DFT results

hexagonal La2O3 [P-3m1], C on La's site / HSE06 hybrid DFT (remark: a further charge may be stable; this method missed its lab check) / highest stable charge: 1 e / lowest stable charge: -1 e
2H-WS2 [P63/mmc], Ta on W's site / r2SCAN+rVV10 with HSE06 band edges (remark: a further charge may be stable; this method missed its lab check) / highest stable charge: 0.00 e / lowest stable charge: -1 e
CdI2-type hafnium disulfide, boron on the hafnium site / HSE06 hybrid DFT (remark: not checked against measurements) / highest stable charge: 1 e / lowest stable charge: -1 e
arsenic triselenide (As2Se3) [C2/m], silicon interstitial / r2SCAN+rVV10 with HSE06 band edges (remark: a further charge may be stable; a charge may not be stable; a lower state may be missing; this method missed its lab check) / highest stable charge: 4 e
free-standing 2H-MoS2 monolayer with Na at the Mo site / HSE06 hybrid DFT (remark: a charge is only barely stable) / highest stable charge: 1 e / lowest stable charge: -2 e
β-silicon nitride, magnesium on the silicon site / r2SCAN with HSE06 band edges (remark: a further charge may be stable) / highest stable charge: 0.00 e / lowest stable charge: -2 e
t-zirconia, hydrogen interstitial / r2SCAN with HSE06 band edges / highest stable charge: 1 e / lowest stable charge: -1 e
rutile tin dioxide [P4_2/mnm], cadmium on the tin site / DD-RSH-CAM (remark: a further charge may be stable) / highest stable charge: 0.00 e / lowest stable charge: -2 e
bixbyite indium oxide [Ia-3], molybdenum on the indium site, Wyckoff position 24d, coordinated by 6 O at an average distance of 2.19 Å / r2SCAN with HSE06 band edges (remark: a lower state may be missing; a further charge may be stable) / highest stable charge: 3 e / lowest stable charge: 0.00 e
zinc-blende GaSb [F-43m], interstitial C / DD-RSH-CAM (remark: a lower state may be missing; a charge may not be stable; this method missed its lab check) / highest stable charge: 1 e
ordered Ge0.25Si0.75 [P-4m2], arsenic on the germanium site, alloy with an ordered atomic arrangement / HSE06 hybrid DFT (remark: a further charge may be stable; this method missed its lab check) / highest stable charge: 1 e / lowest stable charge: 0.00 e
ordered In0.75Al0.25As [P-43m], zinc interstitial, alloy with an ordered atomic arrangement / r2SCAN+rVV10 with HSE06 band edges (remark: a further charge may be stable; a lower state may be missing) / highest stable charge: 2 e / lowest stable charge: 0.00 e
cubic diamond (carbon), platinum at a substitutional site / r2SCAN with HSE06 band edges / highest stable charge: 2 e / lowest stable charge: -1 e
zinc-blende BP [F-43m], interstitial Si / r2SCAN with HSE06 band edges (remark: a lower state may be missing; a further charge may be stable) / highest stable charge: 2 e / lowest stable charge: 0.00 e
h-boron nitride, iron interstitial / HSE06 hybrid DFT (remark: a lower state may be missing; this method missed its lab check) / highest stable charge: 2 e / lowest stable charge: 0.00 e
free-standing 2H-MoTe2 monolayer with Sc at the Mo site / dielectric-dependent range-separated hybrid r2SCAN (remark: a charge is only barely stable) / highest stable charge: 1 e / lowest stable charge: -2 e
rutile (titanium dioxide), platinum on the titanium site / DD-RSH-CAM / highest stable charge: 2 e / lowest stable charge: -2 e
zinc-blende silicon carbide, palladium on the carbon site / HSE06 hybrid DFT / highest stable charge: 2 e / lowest stable charge: 0.00 e
cubic boron arsenide, zirconium on the boron site / r2SCAN with HSE06 band edges (remark: a further charge may be stable; this method missed its lab check) / highest stable charge: 1 e / lowest stable charge: 0.00 e
CuAu-ordered GaAlAs2 [P-4m2], interstitial W, an ordered alloy / DD-RSH-CAM (remark: a lower state may be missing; a charge may not be stable; this method missed its lab check) / highest stable charge: 3 e
alpha-germanium, iodine at a substitutional site / DD-RSH-CAM (remark: a charge may not be stable; this method missed its lab check) / highest stable charge: 2 e
tetragonal perovskite barium titanate, copper on the barium site / HSE06 hybrid DFT (remark: the perfect host is probably unstable at 0 K; this method missed its lab check) / highest stable charge: 1 e / lowest stable charge: -1 e
ordered Hf0.5Zr0.5O2 [P2_1], nitrogen interstitial, alloy with an ordered atomic arrangement / r2SCAN with HSE06 band edges (remark: a lower state may be missing; a further charge may be stable) / highest stable charge: 3 e / lowest stable charge: -3 e
ZB indium phosphide, molybdenum on the indium site / r2SCAN+rVV10 with HSE06 band edges / highest stable charge: 1 e